{"compound": "Ca₆SSe₅", "space_group": "C2/m", "system": "at 600 K", "method": "r2SCAN+rVV10", "lattice component of thermal conductivity (κl) [W/m·K]": 4.9, "lattice thermal conductivity κl in the absence of isotopic disorder [W/m·K]": 5.0, "lattice contribution to the thermal conductivity with 100 nm grains [W/m·K]": 3.3, "phonon thermal diffusivity [mm²/s]": 3.0, "constant-volume heat capacity [MJ/(m³ K)]": 1.62, "heat-capacity-weighted anharmonic phonon linewidth as a percentage of frequency": 2.2}
{"compound": "diarsenic pentasulfide", "space_group": "C2/c", "system": "electrons", "method": "r2SCAN + SOC", "Seebeck coefficient S at T = 600 K and doping concentration 1e+18 cm⁻³ [uV/K]": -714, "Seebeck coefficient S at T = 600 K and doping concentration 1e+19 cm⁻³ [uV/K]": -516, "Seebeck coefficient S at T = 600 K and doping concentration 1e+20 cm⁻³ [uV/K]": -317, "Seebeck coefficient S at T = 600 K and doping concentration 1e+21 cm⁻³ [uV/K]": -115}